r2SCAN run on Re transport along the Σ9 (221) symmetric [1-10]-tilt grain boundary in face-centered cubic Ir (remark: this method missed its lab check; not relaxed in its magnetic state) finished: minimum activation energy over directions, referenced to bulk diffusion = -1.51 eV, E_a,gb(min) − E_a,bulk + ΔE_seg = -1.64 eV